Computed values

Formula	Symmetry	System	Theory	Remark	Result
GeSbTi	No. 129	relaxed using the r2SCAN functional	r2SCAN + SOC	-	ρ₀λ product along a (constant mean free path approximation) 13.0 ×10⁻¹⁶ Ω m²; resistivity–mean free path product for transport along c, constant-λ approximation 47.5 ×10⁻¹⁶ Ω m²; product of bulk resistivity and electron mean free path ρ_0λ (constant λ, conductivity averaged over directions) 17.1 ×10⁻¹⁶ Ω m²
Pca2_1 ZrO2:Ge with 3.12% Ge on the cation sublattice and 1.56% uncompensated O vacancies on the O sublattice	-	fully relaxed (zero stress), one Zr31GeO63 SQS realization, single ferroelectric domain, Voigt axes 1 ∥ long lattice vector and 3 ∥ P counted from fluorite	r2SCAN+rVV10	-	clamped-ion term e33^(0) 0.65 C/m2; piezoelectric tensor component e33, internal-displacement contribution -2.35 C/m2; elastic stiffness coefficient C33, clamped-ion contribution 412 GPa
Si0.5Ge0.5(100)-(2×1), with one Cl on each dimer atom	-	methylsilane adsorbed, 1.22 nm² cell	ωB97M-V//r2SCAN+rVV10	not checked against measurements; one random arrangement of the alloy	adsorption energy for molecular (undissociated) adsorption, negative if favourable -0.22 eV
elemental tantalum	No. 229	freestanding 1.16-nm-thick (100)-oriented thin film, thickness of 7 atomic planes	RPBE on rescaled r2SCAN geometries	-	density of states at the Fermi level 1.10 states/(eV atom)
F_O in amorphous In-Zn oxide (In:Zn = 2:1)	-	original O-site coordination: 1 Zn + 2 In at 1.90, 2.05 and 2.08 Å, respectively	HSE06 (relaxed in HSE06)	a learned potential made the glass; not checked against measurements; one site in one model; the ion has left its site, so it's more like an interstitial near a neutral vacancy; includes a lasting rearrangement of the glass	trap depth E_c − E_t (+/-) -0.85 eV
gaseous FeI3	-	-	ωB97M(2)//PBE0-D3(BJ)	-	energy of the broken-symmetry quartet relative to the sextet 66.1 kJ/mol
hexagonal molybdenum(IV) telluride	-	point defect Re_{Mo}	DD-RSH-CAM	spin-orbit coupling matters here, and is left out; less sure for a partly filled d or f shell	trap level E_t − E_v (+/0) 0.70 eV; trap depth E_c − E_t (+/0) 0.44 eV; trap level E_t − E_v (0/-) 1.00 eV; trap depth E_c − E_t (0/-) 0.14 eV
low-cristobalite SiO2(101) with 4.9 single silanol groups per square nanometre	-	reaction O-Hf(NEtMe)3* + MeNH2 → O-Hf(NHMe)(NEtMe)2* + HNEtMe (co-reactant's ligand exchange; following O-H* + Hf(NEtMe)4 → O-Hf(NEtMe)3* + HNEtMe; the grafted Hf is bonded to one O and one OH of the surface), in-plane supercell area 1.63 nm²	rev-vdW-DF2//r2SCAN+rVV10	r2SCAN+rVV10 missed its lab check on barriers; a barrierless path may exist; a lower path may exist; other bonds change too	backward barrier from the adsorbed products 0.96 eV
H-covered GaP(001)-2×2	-	reaction In(CH3)3(g) + H* → In(CH3)2* + CH4(g) (exchange with a surface group; the molecule's C atom bonds to the surface group's H atom, and the rest of the molecule stays on the surface) at a surface P atom, one H on each dimer, 1.18 nm² cell	r2SCAN+rVV10	not checked against measurements	energy barrier measured from the adsorbed state 0.79 eV; relative energy of the transition state (zero = separated reactants) -0.16 eV; backward barrier from the adsorbed products 1.69 eV; max(E_j − E_i) over all states i and later states j of the reaction path, including the desorbed state 0.79 eV
Ga2O3 in the amorphous state	-	O atom (bonded to 3 Ga; 3.78 Å from the defect) at an O vacancy (charge +2; the missing O was bonded to 3 Ga; nearest metals Ga at 1.9 Å, Ga at 2.1 Å, Ga at 2.3 Å, Ga at 3.0 Å and Ga at 3.1 Å)	r²SCAN	such values missed their lab check; a learned potential made the glass; includes a lasting rearrangement of the glass	oxygen-17 quadrupolar coupling C_Q 5.80 MHz; η (EFG) 0.56
SbBr2⁻ formation through loss of neutral NH2 in DEA to gaseous SbBr2(NH2)	-	-	r2SCAN-D4//ωB97X-D3(BJ)	not checked against measurements; a ground state's spin is unsure	thermochemical onset at 0 K 0.63 eV
the reaction cyclo[CH2CH2CH2CH2CHCH]* → cyclo[CH2CH2CH2CHCHCH]* + H* on Ir(111)	-	-	r2SCAN+rVV10//rev-vdW-DF2	not checked against measurements	reaction energy with each species adsorbed separately -0.70 eV
gas-phase dissociative electron attachment e⁻ + IrMe3 → IrMe2⁻ + CH3	-	-	B2GP-PLYP-D3(BJ)//ωB97X-D3(BJ)	not checked against measurements; a ground state's spin is unsure	thermochemical onset at 0 K 1.57 eV
AlN(10-10) passivated with one NH2 group on every outermost Al and one H atom on every outermost N	-	band of the Mo-O stretch of O bonded to Mo (mixed with the bend of NH bonded to Al and Mo; the higher in wavenumber of 2 such; one mode per cell) at the reacting site after the step N-H* + MoO2Cl2 → N-MoO2Cl* + HCl, 0.9 nm² per periodic cell	GGA-PBEsol	the product may have lower forms	average bond length for the stretching mode 1.698 angstrom
Co(CO)3/CoSi2(111) (Si-terminated, Si precoverage 16.1 nm⁻²)	-	slab cell with a surface area of 1.12 nm²	rev-vdW-DF2	-	closest Co(ads)–Si(surf) contact 2.38 angstrom; closest C(ads)–Si(surf) contact 2.04 angstrom; longest Co–C bond in the adsorbed species 1.84 angstrom; longest C–O bond in the adsorbed species 1.18 angstrom
C segregated to the Σ75 (3 -4 0)/(2 -11 10) asymmetric grain boundary (52.2°) in fcc Rh	-	lowest-energy structure located, 5.54 solutes per nm²	PBEsol + Landauer transport	the same calculation in r2SCAN missed its lab check on pure metals' clean boundaries; the solute changed the boundary's structure; a lower structure may exist	excess specific resistance relative to the clean boundary 0.096 fΩ m²; ASR (area-specific resistance) 0.519 fΩ m²; average reflection probability R for electrons incident from the (3 -4 0) grain 54.8 %; average reflection probability R for electrons incident from the (2 -11 10) grain 54.3 %; conductance per area from the Landauer formula 1.051 ×10¹⁵ S/m²
amorphous HfO2 with 6.7 OH per nm²	-	reaction O-[C4H12NSi]* + Hf(NMe2)4 → O-Hf(NMe2)3* + [C4H12NSi]NMe2 (Hf(NMe2)4 = tetrakis(dimethylamido)hafnium) at a full inhibitor layer of bis(dimethylamino)dimethylsilane (bound by SiMe2(NMe2)2 + H* → SiC4H12N* + C2H7N; 1.7 per nm²), 1.19 nm² cell, gas at 10 Pa	transition-state theory on r2SCAN+rVV10	not checked against measurements; a higher saddle may lie on the way; an unconfirmed saddle; one patch of a glass that a learned potential made; other bonds change too; with estimated vibrations	log10 of the net rate per site in s⁻¹ at 150 °C, ignoring competing reactions -20.4; log10 of the net rate per site in s⁻¹ at 250 °C, ignoring competing reactions -17.9; log10 of the net rate per site in s⁻¹ at 350 °C, ignoring competing reactions -16.3
intermediate in the aqueous cleavage of the Si-C bond of Si(OH)3-C≡CH (a cluster model of a low-k film, as made or after a plasma) by acid hydrolysis with H3O⁺	-	3 further explicit waters, etchant at 1 mol/L, associative path; at this point: adduct	B3LYP-D4/C-PCM	-	length of the Si–C bond to the leaving group 1.896 angstrom
Al3N4Y	No. 8	point defect C_{N}, ordered alloy structure, 2a position with a local environment of 2 Al and 2 Y, site–neighbour distances averaging 1.99 Å	DD-RSH-CAM	this method missed its lab check on levels	PL FWHM (300 K, hole capture, initial charge -1) 0.51 eV
Ta(NH2)Br5_ads → Ta(HBr)(NH)Br4_ads on TaN(10-11) (ε phase, N surface termination)	-	-	harmonic transition-state theory on r2SCAN+rVV10//rev-vdW-DF2	the same calculation in rev-vdW-DF2 missed its lab check on barriers; the barrier may be far too high, as the path may not begin at the reactant's lowest pose	log10 of the forward rate coefficient in s⁻¹ at 200 °C -11.1; log10 of the forward rate coefficient in s⁻¹ at 300 °C -6.9; log10 of the forward rate coefficient in s⁻¹ at 400 °C -3.9; log₁₀ of the backward rate constant k_b (s⁻¹) at 300 °C 4.9
cadmium(II) telluride	No. 216	APB on (110), after in-plane rigid-body translation from the ideal structure, 3% compressive strain normal to the plane, including work against the constant stress, fault spacing 30 Å	TASK on r2SCAN geometries	not checked against measurements	calculated band-gap shrinkage 0.852 eV; ΔE_v relative to the perfect crystal 0.533 eV; conduction band offset relative to the perfect crystal (positive upward) -0.319 eV
loss of one F atom from adsorbed MoF6 to the Mo(110) surface, leaving MoF5* and F*, at a fluorine precoverage of 7.1 atoms per nm²	-	slab cell with a surface area of 1.12 nm²	r2SCAN+rVV10//rev-vdW-DF2	this method puts whole depositions too far uphill; the layer rearranges into a higher form than its reference, and a lower one may exist; an adsorbed state may be short-lived; it may split as it lands	reaction energy with each species adsorbed separately -1.78 eV
amorphous In-Ga oxide (In:Ga = 1:1)	-	Ga atom (bonded to 5 O; 3.91 Å from the defect) at an O vacancy holding one H (charge +1; as H on metal; the missing O was bonded to 3 In; nearest metals In at 2.0 Å, In at 2.2 Å, In at 2.5 Å, Ga at 3.4 Å and In at 3.4 Å)	r²SCAN	such values missed their lab check; a learned potential made the glass	⁷¹Ga QCC (C_Q) 21.3 MHz; η (EFG) 0.72
N occupying a lattice site of Si with additional H near the interface between a film of Al2O3 and its Si(001) substrate	-	3.5 Å deep in Si, interface 1, top Al2O3/Si(001) interface	HISS	one site in one model; shallow levels aren't counted; the passivant doesn't stay bonded at the defect	stable charge state throughout the Si band gap 0.00 e